Calculated properties

tetragonal Pt2Si in I4/mmm
functional: PBEsol
density of states within about 0.4 eV of the Fermi level: 0.270 states/eV per atom
elastic constant C11: 315.7 GPa
elastic constant C12: 219.1 GPa
elastic constant C44: 65.02 GPa
Poisson's ratio (Hill average): 0.364
longitudinal speed of sound in a polycrystal: 4.619 km/s

trigonal ordered ZrSnS2.5SeTe0.5 in P3m1, superlattice with 4/4 periodicity
functional: BEEF-vdW
calculated band gap: 0.00 eV